{"compound": "indium arsenide", "system": "P_In, 1 out of 16", "method": "PET-OMat-S+D3(BJ) (machine-learned potential)", "substitution energy [eV]": 1.8}
{"compound": "Zr2Ru3NiSi3", "space_group": "Amm2", "method": "r²SCAN", "density of states within about 0.4 eV of the Fermi level [states/eV per atom]": 0.577, "shear modulus (Hill average) [GPa]": 70.89, "Young's modulus (Hill average) [GPa]": 190.8, "Poisson's ratio (Hill average)": 0.345, "longitudinal speed of sound in a polycrystal [km/s]": 6.190, "transverse speed of sound in a polycrystal [km/s]": 3.009}
{"compound": "Rh₂W", "space_group": "Pnma", "system": "(010) face, 8.7 Å thick layer", "method": "SOGGA", "work function [eV]": 5.1}
{"compound": "Pb₃Si₂Zn", "space_group": "Pn3̄m", "method": "r²SCAN", "remark": "doubtful", "density of states within about 0.4 eV of the Fermi level [states/eV per atom]": 0.471}
{"compound": "Au3Sn2Ge2", "space_group": "C2/m", "method": "r²SCAN", "volume [Å³/atom]": 22}
{"compound": "Al₃Cu₂NiSc₂Zr", "space_group": "Amm2", "system": "Cᵢ[0], 36-atom supercell", "method": "r2SCAN+rVV10+SOC", "density of states within about 0.4 eV of the Fermi level [states/eV per atom]": 0.562}
{"compound": "O₆Sc₃Zr", "space_group": "P2₁/m", "system": "V_O[0] (site 4 of 6), 40-atom simulation cell, with respect to the elemental phases", "method": "r²SCAN", "defect formation energy [eV]": 6.4}
{"compound": "Ag2Zn4AlGaO8", "space_group": "Amm2", "method": "AK13", "mean electron mass [m_e]": 0.31}